According to PBEsol, BaPdAg2 (space group R-3m, no. 166) (remark: without LO-TO splitting) has a highest optical phonon frequency at Γ of 180 cm^-1.
According to r2SCAN, neutral boron in an interstitial position in PtPd8 (space group I4/mmm, no. 139) (27-atom supercell) has a DOS within ~0.4 eV of E_F of 1.488 states/eV per atom.
According to EAM (force field), CoNiCu4(010) surface (space group Cm, no. 8) (4.9 Å thick) has a specific surface energy of 1.8 J/m^2.
At the HSEsol level, ordered CdS0.4Se0.6(100) surface (space group Imm2, no. 44) (8.5 Å thick) shows an EA of 4.1 eV.
According to PBEsol, the (0001) surface of Ti4Al3 (space group P63/m) (4.5 Å film) has a DOS within ~0.2 eV of E_F of 1.637 states/eV per atom.
According to r2SCAN+SOC, TiV2WN2(100) surface (space group Imm2, no. 44) (5.9 Å thick) has a work function Φ of 3.9 eV.
At the PBEsol level, MoRu6(100) surface (space group C2/m, no. 12) (8.4 Å thick) shows a work function Φ of 4.5 eV.
At the PBEsol level, Sr4Ca3Zn2(010) surface (space group C2/m, no. 12) (4.2 Å thick) shows a specific surface energy of 0.5 J/m^2.
According to HSE06, a (010) film of CaPb2Te3 (about 10 Å thick, with Sr for the outermost Ca) has a computed bandgap of 1.5 eV.
At the HSE06 level, hafnium disulphide(001) surface (space group Fd-3m, no. 227) (5.1 Å thick) shows an ionization potential (IP) of 6.6 eV.
At the HSE06 level, a lead dopant on an aluminum site in ordered Ga0.75Al0.25Sb (space group C222_1, no. 20) (1 of 4 replaced) shows a computed largest E_g near the Fermi energy of 0.426 eV and a computed HOMO-LUMO gap of 0.000 eV.
At the r2SCAN level, Ta2Rh3(010) surface (space group Fdd2, no. 43) (6.6 Å thick) shows a work function Φ of 4.5 eV.
According to PBEsol, Os substituting for Ru in SrRu2O6 (space group P-31m) (1 in 6) (remark: doubtful: the cells may be in different spin or electronic states, so their differences needn't come from the stated change) has a substitutional energy of -0.5 eV.
At the PBEsol+D3(BJ) level, MgHg2Te3 (space group Cc) (remark: doubtful: it includes the strain energy of another functional's geometry) shows an E_form of -0.2 eV atom⁻¹.
According to r2SCAN, a neutral F interstitial in CuF3 (space group Im-3) (32-atom cell, F-rich) (remark: doubtful: the cells may differ in a second way, such as a distortion that only some of them made, so their differences needn't come from the stated change) has an E_f of 1.8 eV.
At the HSE06 level, a neutral scandium antisite on the indium site in ScIn2N3 (space group Immm, no. 71) (30-site supercell, all Δμ = 0 relative to the elemental phases) (remark: doubtful: it includes the strain energy of another functional's geometry) shows an E_f of -4.7 eV.